Simulation summary

rev-vdW-DF2 gives the splitting of surface-bound SiBrI2 into surface-bound SiI2 and one bromine adatom on the molybdenum/silicon-terminated (110) face of tetragonal MoSi2 a bromine-silicon distance in the activated complex (bond being broken) of 3.31 Å, a rigid-slab imaginary frequency at the first-order saddle point, given as a positive number of 25 cm⁻¹, a Q_ads^TS (Bader, net) of -0.63 e and a ΔZPE‡ (forward) of -0.01 eV.